ReFe6Ge6 (space group P6/mmm) / PET-OMat-S (machine-learned potential) (remark: without LO-TO splitting) / highest Γ-point phonon frequency: 342 cm-1